Simulation summary

YPt<sub>4</sub>Ag (F-43m) was studied in DFT (PBEsol), where its average volume per atom equals 17.4 A^3/atom. Within MACE-MPA-0 (machine-learned potential), MnTiF<sub>6</sub> (Fm-3m) (+2% [111] uniaxial strain) is found to have an average volume per atom of 16.4 A^3/atom. Ta<sub>3</sub>Rh<sub>5</sub> (Cmmm) was studied in SevenNet-0 (machine-learned potential), where its average volume per atom equals 15.6 A^3/atom. Within DFT (r2SCAN), TaW<sub>2</sub>N<sub>3</sub> (R32) is found to have an average volume per atom of 10.4 A^3/atom. Zr2N (Pnnm) was studied in PET-MAD-S 1.6 (machine-learned potential), where its average volume per atom equals 16.2 A^3/atom. Within DFT (PBEsol), NaAg<sub>2</sub>TiF<sub>7</sub> (Cm) is found to have an average volume per atom of 13.0 A^3/atom. Within MACE-MPA-0 (machine-learned potential), cubic SrFeO<sub>3</sub> (+4.5% [001] uniaxial strain) is found to have an average volume per atom of 12.3 A^3/atom. SiGe (P63mc) (+1% biaxial strain in the (10-10) plane) was studied in revTPSS, where its average volume per atom equals 21.8 A^3/atom. Within PET-MAD-S 1.6 (machine-learned potential), Ru2PtCu2Al3 (Cmm2) is found to have an average volume per atom of 13.6 A^3/atom. Sc<sub>2</sub>O (I4<sub>1</sub>/amd) was studied in r²SCAN+D3(BJ)-ATM, where its average volume per atom equals 15.3 A^3/atom. Co4Cu5 (I4/mmm) was studied in MACE-MPA-0 (machine-learned potential), where its average volume per atom equals 11.5 A^3/atom. Cd4Hg2S4TeSe (P1) was studied in DFT (r2SCAN), where its average volume per atom equals 27.6 A^3/atom. β1-Cu<sub>3</sub>Al (-1% [001] uniaxial strain) was studied in DFT (LDA), where its average volume per atom equals 11.7 A^3/atom. TiCo3Ga4 (P4/mmm) was studied in HISS, where its average volume per atom equals 12.2 A^3/atom. CrCu3 (Pm-3m) was studied in SevenNet-l3i5 (machine-learned potential) (remark: not the ground state), where its average volume per atom equals 12.5 A^3/atom. ZnSnP<sub>2</sub> (R3m) was studied in DFT (PBEsol) (remark: doubtful: it relaxed to a cell whose proportions differ from the given one's by over 8%), where its average volume per atom equals 22.3 A^3/atom.